Calculations on Y10NiIn3 in P63/mmc with GGA-PBE yield an E_f of -0.3 eV per atom.
With SevenNet-0 (machine-learned potential), we obtain for intermetallic Pt2BeGa in Fm-3m, No. 225 an E_f of -0.6 eV per atom.
Calculations on ZrSi5N8 in I-4, No. 82 with GGA-PBEsol yield an E_f of -1.1 eV per atom.
With LDA, we obtain for Rb2BaZnF6 (rubidium barium zinc fluoride) in P4/mmm, No. 123 an E_f of -3.1 eV per atom.
Calculations on RbKCd2F6 in Fm-3m with vdW-DF2 yield an E_f of -2.8 eV per atom.
With GGA-PBEsol, we obtain for TaP4 (tantalum phosphide) in P4/mmm, No. 123 an E_f of -0.3 eV per atom.
Calculations on HfNb3C4 (hafnium niobium carbide) in P-43m, No. 215 with GGA-PBE yield an E_f of -0.1 eV per atom.
Calculations on LiInSe2 in P-4m2 with r²SCAN yield an E_f of -1.1 eV per atom.
With GGA-PBEsol, we obtain for Ga4AlSbAs4 in I-4m2 an E_f of -0.3 eV per atom.
Calculations on Mg5Cd2O7 in R-3m with GGA-PBEsol yield an E_f of -2.3 eV per atom.
Calculations on Hf2Ti3B2C3 in Cm, No. 8 with PET-OMat-S (machine-learned potential) yield an E_f of -0.6 eV per atom.
Calculations on intermetallic NiAgCu4 in Cm, No. 8 with GGA-PBEsol yield an E_f of 0.1 eV per atom.
With SCAN, we obtain for intermetallic IrAu in Pm-3m, No. 221 an E_f of 0.7 eV per atom.
With r²SCAN, we obtain for InGa3Sb4 in R3m an E_f of -0.2 eV per atom.
With GGA-PBE, we obtain for L12 NbRu3 an E_f of -0.1 eV per atom.
Calculations on intermetallic CaZrCo10 in P6/mmm, No. 191 with GGA-PBE yield an E_f of 0.0 eV per atom.
Calculations on AuInSSe in P3m1 with LDA yield an E_f of -0.3 eV per atom.
With GGA-PBEsol, we obtain for α-magnesium sulphate an E_f of -2.1 eV per atom. In the lab, it shows a formation enthalpy of -1284.9 kJ/mol (298 K).
With PBE+D3(BJ), we obtain for W2S3Te in Pmc21, No. 26 an E_f of -0.7 eV per atom.
With MACE-MPA-0 (machine-learned potential), we obtain for GeSc4Te7 in P-3m1, No. 164 (remark: doubtful: it includes the strain energy of another functional's geometry) an E_f of -1.0 eV per atom.
With GGA-PBEsol, we obtain for TaZrPt2Te8 (tantalum zirconium platinum telluride) in P2/m, No. 10 an E_f of -0.4 eV per atom.
Calculations on Na12Au2CuAgO8 in Amm2, No. 38 with MACE-MPA-0 (machine-learned potential) yield an E_f of -1.2 eV per atom.
Calculations on Ga3P2Sb in P3m1, No. 156 with MACE-MPA-0 (machine-learned potential) yield an E_f of -0.3 eV per atom.
With LDA, we obtain for La2BiO2 (lanthanum bismuth oxide) in I4/mmm, No. 139 (remark: doubtful: it includes the strain energy of another functional's geometry) an E_f of -2.8 eV per atom.
With MACE-MPA-0 (machine-learned potential), we obtain for PdZnAl in F-43m an E_f of -0.4 eV per atom.
Calculations on L12 PdCo3 with PET-OMat-S (machine-learned potential) yield an E_f of 0.1 eV per atom.
With GGA-PBE, we obtain for KLiTa2O6 (potassium lithium tantalum oxide) in R32, No. 155 (remark: doubtful: it includes the strain energy of another functional's geometry) an E_f of -2.7 eV per atom.
Calculations on intermetallic MnFe2PtCo8 in Pmm2, No. 25 with LDA (remark: doubtful: it includes the strain energy of another functional's geometry) yield an E_f of 0.0 eV per atom.
With PBEsol+D3(BJ), we obtain for Ga2PAs in Pmn21, No. 31 an E_f of -0.3 eV per atom.
Calculations on InGaAl2Se6 (indium gallium aluminum selenide) in R3, No. 146 with GGA-PBEsol yield an E_f of -0.6 eV per atom.
With optB88-vdW, we obtain for HfSiC2 in P3m1 (P3m1 order with 38% unlike pairs) an E_f of -0.2 eV per atom.
With PET-OMat-S (machine-learned potential), we obtain for CsHf2P2 (cesium hafnium phosphide) in I4/mmm, No. 139 an E_f of -0.7 eV per atom.